At the MACE-MPA-0 (machine-learned potential) level, RbLiCd3O4 (Cm) shows a VRH shear modulus G of 24.42 GPa, a VRH Young's modulus of 64.42 GPa, a Poisson's ratio (Voigt–Reuss–Hill average) of 0.319, a polycrystalline longitudinal sound velocity of 4.073 km s⁻¹, a transverse sound velocity v_t of the polycrystalline aggregate of 2.098 km s⁻¹ and a θ_D from the mean sound velocity of 275.2 K.
At the r2SCAN+D3(BJ)-ATM+SOC level, potassium lutetium selenide (KLuSe₂) (P3̄m1, no. 164) shows an atomic volume of 27.7 Å^3/atom.
At the HSE level, CdGe₃I₈ (R3̄m, no. 166) shows a calculated energy band gap of 2.50 eV.
At the HSE12s+SOC level, Hf2CB (I41/amd) shows a calculated energy band gap of 0.00 eV.